Within rev-vdW-DF2, MoO2(acac)2 adsorbed on Mo(321) precovered with 5.4 CH3 per nm² (1.67 nm² cell, acac: acetylacetonate) (remark: the layer rearranges into a higher form than its reference, and a lower one may exist; the search may have missed a lower arrangement of the layer) is found to have a minimum Mo-Mo bond length between adsorbate and surface of 2.63 angstrom, a shortest O–Mo bond length between adsorbate and surface of 2.00 angstrom, a shortest C–Mo bond length between adsorbate and surface of 2.27 angstrom, a shortest H–Mo bond length between adsorbate and surface of 2.04 angstrom, a length of the longest C-C bond within the adsorbed species of 1.55 angstrom and a d_max(Mo-O) within the adsorbate of 2.18 angstrom.